Calculated properties

formula  system  method  remark  ionization energy [eV]
WMoS4  two-dimensional structure, uniaxial ΔL/L0 = -2% along the in-plane direction orthogonal to a shortest lattice vector  MS2  -  5.99
Hf2ZrS5Se  two-dimensional structure  GGA-PBEsol  -  6.14
MoSSe  sheet  GGA-PBE  -  5.58
WTe2  two-dimensional structure  HSE06@PBE  doubtful: the step to a band edge, which was taken from another method's bands, may not hold here  4.84
ReNbS2Te2  sheet  PW91  doubtful  4.39
Ge2SSe  two-dimensional structure, biaxially strained in plane by +1.2%  HSE06@PBE  -  5.06
Mo2SSe3  two-dimensional structure  r²SCAN  doubtful  5.85
MoSe2  two-dimensional structure, biaxially strained in plane by +1%  HSE06@PBE  -  5.43
PbS  sheet  HSE  doubtful  7.41
PbO  two-dimensional structure, biaxially strained in plane by +1.5%  GGA-PBEsol  -  4.60
ZrSSe  two-dimensional structure, biaxially strained in plane by -1.5%  r²SCAN  doubtful  6.08
CdF2  two-dimensional structure, +3.2% uniaxial strain along the shortest lattice vector, other dimensions fixed  HSEsol  -  10.25